Computed values

the reaction H2O* + I* → HI* + OH* on Mo(110) by rev-vdW-DF2 => O-H separation at the saddle point for the dissociating bond 1.95 Å, d(H–I) at the transition state for the incipient bond 1.72 Å, magnitude of the imaginary frequency at the transition state in the rigid-slab approximation 293 cm-1, net Bader charge of the adsorbate at the transition state -0.63 e, ZPE correction to E$_{a}$,fwd -0.14 eV